DFT results

We ran r²SCAN + spin-orbit coupling on conduction electrons in orthorhombic SrSc2O4 (strontium scandate) (Cmcm) and found that its maximum S²σ/τ at room temperature is 4.2 ×10¹⁰ W/(m K² s), its maximum S²σ/τ at 600 K is 11 ×10¹⁰ W/(m K² s) and its maximum S²σ/τ at 900 K is 21 ×10¹⁰ W/(m K² s).